Calculated properties

Compound	Space group	Case	Functional	Remark	Result
tetragonal AuBaF	P4/nmm, #129	(102) slab	DFT (r2SCAN)	perhaps lowered by a distortion	surface formation energy 0.5 J/m²
trigonal Al3O6Pt7	P-3m1, #164	-	DFT (r2SCAN)	-	volume per atom 12 Å³/atom
orthorhombic AuIMgSe	Pmc2_1, #26	-	HSEsol	-	calculated band gap Eg 3.7 eV
Al3AsSe2S	Cm	(20-1) surface	r²SCAN+rVV10	-	surface formation energy 0.8 J/m²